Computed values

We ran r2SCAN on V_O defect in the interface region of Si₄O₅N₂ on Si(001) (0.3 Å into the amorphous Si4O5N2 from interface 1, total charge 0, reaction: Si-Si + HF → Si-F + H-Si) (remark: one path at one site in one model; not checked against measurements) and found that its energy of the transition state relative to the neutral site alone and HF in the gas is 1.10 eV and its energy of the final state relative to the neutral site alone and HF in the gas is -1.59 eV.
We ran DLPNO-CCSD(T)/CBS//B3LYP-D4 plus ωB97M-V/SMD solvation on Si-O bond breaking by OH⁻(aq) in SiO₂ modeled as a SiF₃-OSi(OH)₃ cluster (microsolvated by 3 extra waters, 1 mol/L etchant, associative route) (remark: this method missed its lab check; the change with temperature is unreliable) and found that its log10 of the Eyring rate per bond in s⁻¹ (80 °C, 1 mol/L of etchant) is 0.0.
When a free-standing (001) film of 6 cation layers cut from polar orthorhombic (Pca21) ZrO2 (polar axis c, with 1 × (O replaced by NH) on each face per 27 Å² cell, faces named by its polarization as cut) is calculated with HSE06 on r2SCAN+rVV10 geometries (remark: not checked against measurements; the film left that phase as it relaxed, and what it became depends on the search; rough, as the bare film leaves this phase), the energy change from the bare film (per O replaced by NH, taking up NH3 and giving off H2O, negative if favorable) is 0.810 eV.
We ran r2SCAN+rVV10 on the reaction Si-Si + H2 → Si-H + H-Si of one molecule with one Si-Si bond in amorphous Si:H at 10 at.% H concentration (cell composition H₁₂Si₁₀₈) (at one 2.33 Å bond picked as typical, with the attacked Si bonded to 4 Si, and the leaving Si to 4 Si at angles of 89°, 111° and 134° to the bond, at the transition state) (remark: a learned potential made the glass; other bonds change too) and found that its Bader charge of the attacked Si is 0.61 e, its Bader charge of the leaving Si is 0.13 e, its Bader charge of the molecule's attacking H is -0.44 e and its Bader charge of the transferred H is -0.44 e.
When the band of the antisymmetric C-H stretch of CH3 bonded to N (the lower in wavenumber of 2 such; 5 modes per cell) at the reacting site after the step O-H* + HfCp(NMe2)3 → O-Hf(C5H5)(NMe2)2* + HNMe2 on α-cristobalite SiO₂(101) slab bearing 4.9 single silanols (≡Si-OH) per square nanometer of surface (cell area 1.6 nm²) is calculated with r2SCAN+rVV10 (remark: such values missed their lab check in r2SCAN+rVV10; the product may have lower forms), the harmonic wavenumber (intensity-weighted mean) is 3005 cm-1, the anharmonic wavenumber (Morse estimate) is 2873 cm-1 and the harmonic wavenumber with D in place of H is 2225 cm-1.
We ran PBEsol on polar orthorhombic (Pca21) Hf₀.₅Zr₀.₅O₂ with Ga on 6.25% of the cation sites and compensating vacancies on 1.56% of the O sites (coherently strained (001) film, +1% biaxial, disorder represented by one Hf₁₅Zr₁₅Ga₂O₆₃ quasirandom cell, single ferroelectric domain, 1-axis long, 3-axis parallel to the fluorite-referenced polarization) (remark: not checked against measurements) and found that its elastic constant C11 is 285 GPa, its elastic constant C22 is 360 GPa, its elastic constant C33 is 363 GPa, its elastic constant C23 is 121 GPa, its elastic constant C13 is 92 GPa and its elastic constant C12 is 102 GPa.
When the gas-phase ligand exchange MoO2Cl2 + SiH2Cl2 → MoH(O)2Cl + SiHCl3 is calculated with transition-state theory with Eckart tunneling on PW6B95-D3(BJ)//ωB97X-D3(BJ) (remark: not checked against measurements), the log10 of the rate constant in cm³ molecule⁻¹ s⁻¹ (100 °C, high-pressure limit) is -28.8, the log10 of the rate constant in cm³ molecule⁻¹ s⁻¹ (200 °C, high-pressure limit) is -25.9, the log10 of the rate constant in cm³ molecule⁻¹ s⁻¹ (300 °C, high-pressure limit) is -24.0 and the log10 of the rate constant in cm³ molecule⁻¹ s⁻¹ (400 °C, high-pressure limit) is -22.6.
When a Ga atom (in C4H10Ga; bonded to 2 C, and to Cl of the surface) of reacted GaEt3 (split into C4H10ClGa (with Cl from the slab, with no bond to the surface) and C2H5 (on Si)) on Si(100)-(2×1):Cl with Cl–Si–Si–Cl dimers (adsorbed at an areal density of 0.85/nm²) is calculated with r2SCAN+rVV10 (remark: other products may be lower), the bond length Ga-C is 1.96 Å, the bond length Ga-Cl (to the surface) is 2.18 Å and the height above the adsorbate-free surface's top heavy atom is 2.8 Å.
We ran ωB97M-V/SMD//B3LYP-D4 on the fifth intermediate in the aqueous cleavage of the Si-N bond of Si(NHSiH3)F2-NHSiH3 (a cluster model of silicon nitride) by HF with H3O⁺ (3 further explicit waters, etchant at 1 mol/L, its parts already together, associative path; at this point: adduct) and found that its Si-N Wiberg bond order (bond to the leaving group) is 0.46, its intrinsic atomic orbital charge on the central Si is 1.91 e, its intrinsic atomic orbital charge on the leaving N is -0.93 e and its Si-O Wiberg bond order (new bond) is 0.54.
We ran r2SCAN on HSE06 geometries on Va_Al-Ge_Al in corundum (Al₂O₃) (charge +1, spin 3/2, about C3 symmetry, nucleus: O with 3 Al at 1.87 to 1.94 Å, with the most spin, mean of 3 alike) (remark: a state with opposed spins is lower; the ground state is unsure; in a test radical the isotropic part was over 25% off the all-electron value) and found that its isotropic ¹⁷O hyperfine coupling a is -30.6 MHz and its axial ¹⁷O hyperfine coupling b (A∥ = a + 2b) is -38.0 MHz.
We ran r2SCAN+rVV10//rev-vdW-DF2 on the decomposition of surface-bound CH₃C(CH₂)CH₃ to surface-bound CH₃C(CH₂)CH₂ and hydrogen adatom on Cu(111) (remark: the same calculation in rev-vdW-DF2 missed its lab check) and found that its activation barrier from the adsorbed reactant is 1.08 eV and its energy of the transition state relative to the gas-phase reactant is 0.36 eV.
When Zn at the Rh(111)/TiN(111) coincidence interface with Ti-terminated TiN (1.00 nm² of interface per solute atom, surface cell ratio 16:13, relative rotation 13.9°, residual TiN strain -0.4% / -0.4%) is calculated with r2SCAN (remark: not checked against measurements; an idealized interface, with no sites tried inside the TiN), the segregation energy from a substitutional site in bulk Rh (negative if bound) (most stable site) is -0.15 eV.
When e + SnH₃Br → Br + SnH₃+ + 2e (dissociative ionization, gas phase) is calculated with PBE0-D3(BJ)//ωB97X-D3(BJ) (remark: not checked against measurements), the thermochemical threshold energy at 0 K is 11.02 eV.
We ran rev-vdW-DF2 on CH₃N(CH₂)CH₂CN(CH₃)CH₃ on the (111) surface of nickel and found that its shortest bond from adsorbate C to surface Ni is 1.90 Å, its shortest bond from adsorbate N to surface Ni is 2.02 Å, its C-N bond length within the adsorbate is 1.48 Å and its C-C bond length within the adsorbate is 1.52 Å.
We ran LAK + Landauer transport on Ni_Al substitution at the Σ3 (112)[11̄0] STGB in CsCl-type RuAl (GB solute coverage = 2.29 atoms nm⁻²) (remark: the same calculation in r2SCAN missed its lab check on pure metals' clean boundaries; a lower, rearranged form isn't counted; may not be converged) and found that its specific resistance added to the clean boundary's is 0.284 fΩ m², its specific resistance is 0.981 fΩ m², its mean electron reflection probability is 57.2 % and its Landauer conductance per area is 0.5835 ×10¹⁵ S/m².
When splitting of CH₂NC* into CH₂* + CN* on the mixed nickel/silicon-terminated NiSi(111) surface is calculated with RPBE//rev-vdW-DF2 (remark: not checked against measurements), the reaction energy (each species adsorbed separately) is -0.49 eV.
We ran harmonic transition-state theory on rev-vdW-DF2 on the reaction Ru(cymene)(tmm)* → Ru(CH2C(CH)CH2)(cymene)* + H* on Ru(0001) precovered with 5.0 H per nm² (1.59 nm² cell, cymene: p-cymene, tmm: trimethylenemethane) (remark: this method missed its lab check on clean surfaces' barriers; the search may have missed a lower arrangement of the layer; may be too fast, as any rise to the separated fragments isn't counted) and found that its log10 of the forward rate constant in s⁻¹ (200 °C) is 8.0, its log10 of the forward rate constant in s⁻¹ (300 °C) is 9.0 and its log10 of the forward rate constant in s⁻¹ (400 °C) is 9.7.
We ran r2SCAN on wurtzite AlN with 16.7% In on the cation sublattice, the In atoms filling neighboring basal planes in turn (Al₄₀In₈N₄₈ supercell, zero stress) (remark: the same calculation in r2SCAN+rVV10 missed its lab check) and found that its electromechanical coupling kt² is 4.8 %.
When gaseous CF3C≡CF (name: tetrafluoropropyne) is calculated with ωB97X-D3(BJ), the least positive Hirshfeld charge on one F atom is -0.07 e, the most positive Hirshfeld charge on one F atom is 0.03 e, the least positive Hirshfeld charge on one C atom is -0.13 e and the most positive Hirshfeld charge on one C atom is 0.23 e.
When Al(C₂H₅)Br₂* → AlBr₂* + C₂H₅* on Al-terminated Al₃Ta(110) is calculated with rev-vdW-DF2 (remark: the saddle is mainly another motion than the bond's breaking), the Al-C distance in the transition state (breaking bond) is 3.33 Å, the magnitude of the transition state's imaginary frequency (rigid slab) is 16 cm-1, the net Bader charge on the adsorbate in the transition state is -1.14 e and the zero-point correction to the forward barrier is -0.01 eV.
We ran r2SCAN molecular dynamics on the recoil ejection of Cl from the surface of β-Si3N4(0001) with 6.0 NH2 and 6.0 NH per nm², then modified (added HCl: 0.7 per nm²) (kick along the outward normal to the Cl atom, which has no covalent bonds to the surface and is outermost, 1.50 nm² cell at 0 K) (remark: not checked against measurements; it's an ion on the surface but leaves neutral, so this includes moving an electron; from the kinematics of one elastic head-on hit from behind, so not a sputtering threshold) and found that its minimum He ion energy to give the threshold recoil is 15.5 eV, its minimum Ne ion energy to give the threshold recoil is 6.13 eV, its minimum Ar ion energy to give the threshold recoil is 5.69 eV, its minimum Kr ion energy to give the threshold recoil is 6.79 eV, its minimum Xe ion energy to give the threshold recoil is 8.47 eV and its minimum electron energy to give the threshold recoil is 84.6 keV.
When Ga-site-doped GaN (P63mc, [Mg]/([Mg]+[Ga]) = 2.78%, N_Mg = 1.2×10²¹ cm⁻³) (periodic neutral impurities, r2SCAN lattice of the undoped host, spin-orbit coupling neglected) is calculated with TASK on r2SCAN geometries (remark: the same calculation in HSE06 missed its lab check), the calculated change in the band gap on doping (between the host-like band edges) is 0.041 eV.
When Fᵢ-Al_Ga in hexagonal GaN (most favourable atomic arrangement for each defect charge) is calculated with HSE06 (remark: not checked against measurements), the change in formation energy at a hydrostatic volume change of -1.5% (charge +1, Fermi level at the valence band top) is 173 meV, the change in formation energy at a hydrostatic volume change of +1.5% (charge +1, Fermi level at the valence band top) is -169 meV, the change in formation energy at -2% biaxial strain in the (001) plane (charge +1, Fermi level at the valence band top) is 146 meV, the change in formation energy at +2% biaxial strain in the (001) plane (charge +1, Fermi level at the valence band top) is -29 meV, the change in formation energy at -1% strain under uniaxial stress along [100] in the most favourable orientation (charge +1, Fermi level at the valence band top) is 52 meV and the change in formation energy at +1% strain under uniaxial stress along [100] in the most favourable orientation (charge +1, Fermi level at the valence band top) is 3 meV.
We ran r2SCAN on an O atom (bonded to 2 In, 1 Ga and 1 Zn; 3.13 Å from the defect) at an O vacancy (charge 0; the missing O was bonded to 1 In and 2 Ga; nearest metals Ga at 1.4 Å, Ga at 1.7 Å, In at 2.3 Å, Ga at 3.5 Å and Zn at 3.6 Å) in amorphous In-Ga-Zn oxide (In:Ga:Zn = 2:3:1) (remark: not checked against measurements; a learned potential made the glass; with the core hole its sign may differ) and found that its initial-state O 1s binding-energy shift (relative to its element's mean in the defect-free film) is -0.12 eV and its initial-state O 1s binding-energy shift (relative to the same atom without the defect) is -0.02 eV.